{"formula": "TiN", "xc": "DFT-r2SCAN", "density of states within about 0.2 eV of the Fermi level [states/eV per atom]": 0.409, "mean Fermi velocity [10⁵ m/s]": 7.291}
{"formula": "Ta2RuAl5", "sg": "P4/mmm", "xc": "DFT-r2SCAN", "density [g/cm³]": 7.999, "mean distance to the nearest neighbour [Å]": 2.711, "lattice constant a [Å]": 3.834, "lattice constant c [Å]": 8.443, "mean distance from the Ta site to its 12 nearest neighbours [Å]": 2.805}
{"formula": "AlB2-type YB2", "sg": "P6/mmm, no. 191", "case": "at 12 GPa", "xc": "BLYP", "density of states within about 0.2 eV of the Fermi level [states/eV per atom]": 0.319, "mean Fermi velocity [10⁵ m/s]": 5.907, "Drude plasma energy (mean over directions) [eV]": 5.141, "Drude plasma energy (in the basal plane) [eV]": 5.345, "Drude plasma energy (along c) [eV]": 4.708, "resistivity times mean free path, ρλ (mean over directions) [10⁻¹⁶ Ω m²]": 11.62}
{"formula": "trigonal Mg3Bi2", "xc": "DFT (LDA)", "volume [Å³ per atom]": 27}